crystal, symmetry, case, method, remark, result
Mg₄Hf₄Cu₃AgCd₄, "P4̄3m, #215", -, r²SCAN, -, average volume per atom 18.4 Å^3/atom
Pt₅NiZn₄, "P4/mmm, #123", -, MACE-MPA-0 (machine-learned potential), without LO-TO splitting, highest phonon wavenumber at q = 0 (without LO–TO splitting) 184 cm^-1
CrPt₂In, "P4/mmm, #123", -, PBEsol+DMFT, -, largest lasting magnetic moment of any d shell in the paramagnetic regime 4.241 μB; largest equal-time local magnetic moment of any d shell 4.341 μB
WMo3VC5, Amm2, -, OFR2, -, electronic density of states near the Fermi level (within about 0.2 eV) 0.389 states/eV per atom
SrMg₂Hg₆, "Immm, #71", "+3.6% biaxial strain in the (001) plane, other dimensions held", r²SCAN, -, "electronic density of states near the Fermi level (within about 0.2 eV) 0.337 states/eV per atom; average in-plane normal stress (+ tensile, − compressive) 2.403 GPa"
TaSi₃CGe₃, "P3m1, #156", -, SCAN+rVV10, -, average volume per atom 18.4 Å^3/atom
TiNbMo₃Al₃, "Pmm2, #25", -, r²SCAN, -, average volume per atom 15.7 Å^3/atom
CaHfN2, I41/amd, -, PET-OMAD-S (machine-learned potential), -, average volume per atom 12.6 Å^3/atom
NbRu₂Al₃, "P4/mmm, #123", -, PBEsol, -, electronic density of states near the Fermi level (within about 0.2 eV) 0.742 states/eV per atom
TlMnF₆, "R3̄, #148", -, r²SCAN, -, C13 13.62 GPa; C33 45.22 GPa; C44 29.44 GPa; largest atomic spin magnetic moment 2.879 μB; Poisson's ratio (Hill) 0.068; longitudinal sound velocity vl (polycrystalline) 2.395 km s⁻¹
Rh₂Cu₂Zn, "R3̄m, #166", -, PET-OMat-S (machine-learned potential), -, shear modulus (VRH average) 70.25 GPa; modulus of elasticity (Hill average) 183.9 GPa; C11 295.2 GPa; C12 112.0 GPa; C13 89.39 GPa; C33 276.6 GPa
C₆H₄Br₂O₂Te, "Pc, #7", -, MS0, -, hole eff. mass (directional harmonic avg.) 1.875 m_e
Sn₂Sb₂O₇, "C2/m, #12", -, optB88-vdW, -, electronic density of states near the Fermi level (within about 0.4 eV) 0.181 states/eV per atom
B5NPSb3, Cm, -, HSE06, -, electronic density of states near the Fermi level (within about 0.2 eV) 0.016 states/eV per atom
CaLa₂IrO₆, "R3̄, #148", -, MACE-MPA-0 (machine-learned potential), -, C44 33.75 GPa; Poisson's ratio (Hill) 0.336; longitudinal sound velocity vl (polycrystalline) 4.680 km s⁻¹; S-wave velocity of the polycrystalline material 2.329 km s⁻¹; Debye temperature ΘD from the average sound velocity 322.1 K
In₆AlAs₂P₅, "Cm, #8", -, SevenNet-0 (machine-learned potential), without LO-TO splitting, highest phonon wavenumber at q = 0 (without LO–TO splitting) 350 cm^-1
PtPd2Cu9, P4/mmm, -3% uniaxial strain along [100], PBEsol, -, average volume per atom 12.2 Å^3/atom
CuTaF₆, "P4₂/mcm, #132", -, PET-MAD-S 1.6 (machine-learned potential), -, C44 9.29 GPa; Poisson's ratio (Hill) 0.410; longitudinal sound velocity vl (polycrystalline) 3.408 km s⁻¹; S-wave velocity of the polycrystalline material 1.329 km s⁻¹; Debye temperature ΘD from the average sound velocity 192.6 K
WIrCoCu, F-43m, -, HSE06, -, spin polarisation in the vicinity of the Fermi level 70.84 %
Ga₄TaNb₃O₁₆, "C2, #5", -1.2% uniaxial strain along [001], HSE06, -, calculated Eg 4.88 eV
BeCd₆Te₇, "R3, #146", on the lattice of BeHg6Te7, r2SCAN-L, -, calculated Eg 1.21 eV
ZnVPO₆, "Cm, #8", -, PBEsol, -, effective mass of electrons 2.16 m_e
Nd2Ru2Al, Immm, at 5 GPa, r²SCAN, -, electronic density of states near the Fermi level (within about 0.2 eV) 0.645 states/eV per atom; spin polarisation in the vicinity of the Fermi level 19.55 %; largest atomic spin magnetic moment 2.799 μB
Ti2WMn3, P4/mmm, -, PBEsol, -, S-wave velocity of the polycrystalline material 3.224 km s⁻¹; Debye temperature ΘD from the average sound velocity 458.8 K